First-principles data

[DFT-r2SCAN] Ti5Si3B [P6_3/mcm]: median-to-maximum ratio of the plasma frequencies along the three principal axes = 0.60, solar absorptance of a flat surface = 47 %, luminous transmittance in daylight (10 nm film) = 22 %, plasmonic quality factor −ε_1/ε_2 at 300 nm = 0.00, R(300 nm) = 42 %, difference in %R between polarizations (λ = 300 nm) = 2 points
[DFT-r2SCAN] Sc-Ni-Sn compound ScNi4Sn [F-43m], (100) slab, spin-restricted: γ_surf = 1.8 J/m^2
[DFT-r2SCAN] PKU-5 (Al4B6O15): ε_s = 6
[r2SCAN+rVV10] Tl2SnAs2Se6 [P-3]: magnetization M = 0.0 Bohr magnetons per atom
[G₀W₀@r2SCAN] Ti-Co-Al compound Ti2CoAl8 [P4/mmm]: τ_e at 2 eV (G₀W₀) = 4.5 fs, electron inelastic mean free path λ at 2 eV in the G0W0 approximation = 1.8 nm, electron inelastic mean free path λ at 5 eV in the G0W0 approximation = 0.8 nm, hot-hole lifetime at 2 eV (G0W0) = 6.6 fs, G0W0 hole inelastic mean free path at 2 eV = 2.1 nm
[HSE06+D3] PbSnTeSe [R3m] (remark: without LO-TO splitting): highest-frequency Γ mode without LO–TO splitting = 133 cm^-1
[Boltzmann equation in r2SCAN] SrGe2O5 [Cmce]: Wigner coherence term as a fraction of the total lattice thermal conductivity at room temperature (r2SCAN, Boltzmann transport) = 15.22 %, lattice thermal conductivity anisotropy ratio κ_max/κ_min at room temperature (BTE, r2SCAN) = 2.77, smallest principal value of the lattice thermal conductivity tensor at room temperature calculated with the r²SCAN functional = 1.71 W m⁻¹ K⁻¹, mean ratio of phonon line width to phonon frequency at room temperature (DFT-BTE, r2SCAN) = 2.65 %, κ_l,avg (300 K, phonon BTE, r2SCAN) = 3.07 W m⁻¹ K⁻¹
[DFT-r2SCAN] Fe2Ni7 [P-31m], (2-1-11) surface: workfunction = 5.0 eV
[DFT-r2SCAN] Tb3Ni2Ga9 [Immm]: median-to-maximum ratio of the plasma frequencies along the three principal axes = 0.94, solar absorptance of a flat surface = 42 %, luminous transmittance in daylight (10 nm film) = 19 %, plasmonic quality factor −ε_1/ε_2 at 633 nm = 0.00, R(633 nm) = 55 %, difference in %R between polarizations (λ = 633 nm) = 4 points
[r2SCAN with the gap of HSE06, with independent particles] orthorhombic CaTiO3: k_film(193 nm) = 1.47, film n at 193 nm = 1.67
[DFT-r2SCAN] Fe-Ir compound Fe13Ir3 [P4/mmm], (100) slab: γ_surf = 2.7 J/m^2
[r2SCAN+rVV10, with independent particles] InSb2Te4 [R-3m]: k_film(248 nm) = 1.89, film n at 248 nm = 0.86